compound	space group	case	theory	remark	result	measured
Ge1 Si1 Y2	Amm2	-	PET-OMat-S (machine-learned potential)	-	highest Γ-point phonon frequency of the simulation cell 283.6 1/cm; mixing enthalpy with respect to Cmcm YSi and Cmcm YGe 11.23 meV atom⁻¹	-
ZrNiCuIn	F-43m	-	SCAN+rVV10	-	atomic volume 15.5 A^3/atom	-
CuInGeS4	I-4	-	DFT-PBEsol	-	lowest zone-center optical phonon frequency (negative if imaginary) 83.86 1/cm	-
Rh1 Sn1 V1	F$\bar{4}$3m	fixed TaRhSn cell	GW (G0W0 from r²SCAN)	-	calculated band gap 0.71 eV	-
O3 V1	R$\bar{3}$m	-	MS-PBEl	-	calculated band gap 0.00 eV	-
As1 Ga1 S1 Se3	P1	-	DFT-PBEsol	-	lattice parameter along the a axis 5.531 Å; length of lattice vector b 5.608 Å; c-axis lattice parameter 6.193 Å; calculated density 4.540 g cm⁻³; mean nearest-neighbour distance 2.296 Å	-
MgAl2GeN4	I-42m	-	vdW-DF-cx	-	atomic volume 11.3 A^3/atom	-
Hf2 N2 Se1	P$\bar{3}$m1	-	vdW-DF2	-	atomic volume 16.1 A^3/atom	-
Co1 Rh7	Fm$\bar{3}$m	-	HISS	not the ground state	lowest zone-center optical phonon frequency (negative if imaginary) 129.2 1/cm	-
Hg1 Mg1 O2	R$\bar{3}$m	-	DFT-PBEsol	-	lowest zone-center optical phonon frequency (negative if imaginary) 128.5 1/cm; average high-frequency dielectric constant 5.399; directionally averaged long-wavelength refractive index 2.324; optical anisotropy Δn (n$_e$ − n$_o$) 0.318	-
C1 Ta1 W1	Cm	-	PET-OMat-S (machine-learned potential)	-	atomic volume 13.3 A^3/atom	-
Ir1 Nb3 Ru4	I4/mmm	-	DFT-r2SCAN	-	calculated band gap 0.00 eV	-
hexagonal vanadium diboride	-	-	DFT (LDA)	-	density of electronic states g(E) within roughly 0.4 eV on either side of the Fermi level 0.404 states/eV per atom	-
Ag1 Au1 Ta3	I4mm	-	DFT-PBEsol	-	calculated band gap 0.00 eV	-
Au1 O8 Rb1 Se2	P$\bar{1}$	-	DFT (LDA)	-	formation energy from the elements -0.98 eV atom⁻¹	-
As1 Au2 Ga2 P2 Sb1	P2	-	DFT-HSE06	without LO-TO splitting	highest optical phonon frequency at Γ 384 1/cm	-
Ag1 In1	P6$_3$/mmc	-	rSCAN	-	density of electronic states g(E) within roughly 0.2 eV on either side of the Fermi level 0.414 states/eV per atom; average Fermi velocity 10.78 10⁵ m/s	-
BaMg2As2O8	R-3	-	DFT-r2SCAN	-	electron band mass 0.45 m_0	-
Ca1 In2 O1 S3	Cm	-	DFT-HSE06	-	formation energy from the elements -1.29 eV atom⁻¹	-
C3 Sn2 Zr1	Imm2	-	DFT-r2SCAN	-	calculated density 6.180 g cm⁻³; mean nearest-neighbour distance 2.194 Å; lattice parameter along the a axis 3.585 Å; length of lattice vector b 10.80 Å; c-axis lattice parameter 5.060 Å; average distance from the Sn site to its 4 nearest neighbors 2.198 Å	-
Ag2 In2 S1 Se3	Pm	-	DFT-PBEsol	-	compression modulus 52 GPa	-
Rh3 Sn1	I4/mmm	under biaxial strain of -3% in the (100) plane, other dimensions fixed	DFT-r2SCAN	-	mean nearest-neighbour distance 2.669 Å; d$_{min}$(Sn–first shell) 2.667 Å; d$_{max}$ from Sn to its first coordination shell 2.779 Å	-
Cd3 Mg3 Se2 Te4	P3m1	-	PBEsol+D3(BJ)	-	electron band mass 0.11 m_0	-
InGaAl2N4	Pmm2	-	MS1	-	atomic volume 11.9 A^3/atom	-
TiFe4Au	F-43m	-	MACE-MPA-0 (machine-learned potential)	-	atomic volume 13.3 A^3/atom	-
TaTiPd2	P4mm	-	PET-MAD-S 1.6 (machine-learned potential)	-	atomic volume 16.0 A^3/atom	-
bismuth(III) selenide	P2$_1$/m	-3% equibiaxial strain in (100)	DFT-r2SCAN	-	lattice parameter along the a axis 7.634 Å; length of lattice vector b 4.037 Å; c-axis lattice parameter 10.07 Å; calculated density 7.009 g cm⁻³; mean nearest-neighbour distance 2.833 Å; d$_{min}$(Bi–first shell) 2.829 Å	unstrained Bi2Se3 (R-3m): density 7.51 g/cm³ (298 K)
Cd3HgSTe3	Pm	at 1.5 GPa	DFT-HSE06	-	calculated band gap 0.98 eV	-
Au2 Ga1 In3 Ti2	Fmmm	-	DFT (LDA)	doubtful: it includes the strain energy of another functional's geometry	mixing enthalpy with respect to P4/mmm TiAuIn$_2$ and P4/mmm TiAuGa$_2$ 24.05 meV atom⁻¹	-
Bi1 In2 La1 Te4	P2/m	-	SevenNet-l3i5 (machine-learned potential)	-	formation energy from the elements -0.64 eV atom⁻¹	-
niobium monoxide	Pm$\bar{3}$m	+1% [111] uniaxial strain, lateral dimensions fixed	PET-MAD-S 1.6 (machine-learned potential)	-	strain energy per atom 1.302 meV atom⁻¹; σ (uniaxial, tension positive) 3.228 GPa	-
Ga1 N4 Sc3	Cmmm	-	WC	-	calculated band gap 0.45 eV	-